Calculated properties

[PBE0-D3(BJ)] the gas-phase reaction Co(EtCp)2 + H2O → Co(EtCp)(OH) + EtCpH (remark: not checked against measurements; a ground state's spin is unsure; the products need a change of spin; the barrier from the reactants' complex may be much higher): single-step enthalpy barrier at 298 K from separated reactants = 104.0 kJ mol⁻¹, entropy change from separated reactants to the transition state of one step (298 K, 1 bar) = -138 J/(mol K)
[r2SCAN+rVV10] clean Rh(111), surface Rh atom (bonded to 9 Rh, and to O of the adsorbate; 0.1 Å above the adsorbate-free surface's top heavy atom; one of 2 alike) beside intact adsorbed HCHO, adsorbed at a surface density of 1.01 × 10¹⁴ per cm²: smallest bonded Rh–Rh distance = 2.65 Å, length of the longest rhodium–rhodium bond = 2.74 Å, interatomic distance of the Rh-O bond (substrate to adsorbate) = 2.12 Å
[r2SCAN+rVV10] pseudomorphic Ir overlayer on Ag(100): pseudomorphic strain of the layer relative to its own face-centred cubic (100) plane (positive when stretched) = 6.3 %
[r2SCAN+rVV10] clean TiSi2(001) with the C54 structure, butanethiol adsorbed, in-plane cell area 1.57 nm² (remark: the slab has a lower form): d(S_ads–Ti_surf), shortest = 2.57 Å, total Bader charge of the adsorbed molecule = -0.09 e
[harmonic transition-state theory on optB88-vdW//rev-vdW-DF2] HCOOH(a) → CHOH(a) + O(a) on the Ir(111) facet (remark: the same calculation in rev-vdW-DF2 missed its lab check on barriers): 200 °C forward rate constant, log10(k/s⁻¹) = 2.4, 300 °C forward rate constant, log10(k/s⁻¹) = 4.0, 400 °C forward rate constant, log10(k/s⁻¹) = 5.2, 300 °C reverse rate constant per site at unit coverages, log10(k/s⁻¹) = 5.6, log₁₀ of the surface reaction probability per collision from the gas phase at 300 °C = -6.3
[rev-vdW-DF2] H* + TaHF4* → H2* + TaF4* on Al-terminated Al3Ta(110) (remark: this method puts whole depositions too far uphill): energy change of the surface reaction, each species adsorbed on its own = 0.12 eV
[HSE06 on r2SCAN+rVV10 geometries] antipolar Pbca Hf0.5Zr0.5O2 co-doped with 3.12% Al on the cation sublattice and 1.56% F on the anion sublattice, cell and ions relaxed to zero stress, single Zr16Hf15AlO63F SQS cell (remark: not checked against measurements): E − E_Pca2_1 = 1.9 meV per formula unit
[DD-PBE0 on HSE06 geometries] rutile titanium dioxide (P42/mnm), oxygen vacancy (V_O), charge +1, spin 1/2, about Cs symmetry, nucleus: Ti with 5 O at 1.75 to 1.98 Å, 2.84 Å from the atom with the most spin (remark: the defect's images may have set the spin's place; its structure isn't quite that of the measured centre): N↑ − N↓ in the atom's Voronoi cell = 0.073 electrons